DFT results

Mn2Fe2Pd3 in #44 was studied in HSE06, where its density of electronic states g(E) within roughly 0.2 eV on either side of the Fermi level equals 0.302 states/eV per atom, its spin polarisation of the electronic states near the Fermi level equals -27.44 % and its largest local magnetic moment (spin contribution) equals 3.870 μB. K2N2F in #12 was studied in AM05, where its density of electronic states g(E) within roughly 0.2 eV on either side of the Fermi level equals 0.477 states/eV per atom.